First-principles data

ωB97M-V//ωB97X-D3(BJ) run on dissociation of gaseous Co(CO)₂ into Co(CO) and CO (remark: not checked against measurements; the double hybrid and the other functionals disagree; spin-contaminated) finished: bond dissociation energy (BDE) at 0 K = 1.59 eV
B2GP-PLYP-D3(BJ)//ωB97X-D3(BJ) run on dissociation of gaseous CuCl(NH₂) into CuCl and NH₂ (remark: not checked against measurements; the double hybrid and the other functionals disagree) finished: bond dissociation energy (BDE) at 0 K = 1.50 eV
ωB97M-V//ωB97X-D3(BJ) run on fragmentation of PdH into palladium and hydrogen atoms in the vapor phase (remark: not checked against measurements) finished: bond dissociation energy (BDE) at 0 K = 2.14 eV
r2SCAN-D4//ωB97X-D3(BJ) run on the gas-phase dissociation Zr(vinyl)4 → Zr(vinyl)3 + C2H3 (remark: not checked against measurements) finished: bond dissociation energy (BDE) at 0 K = 3.01 eV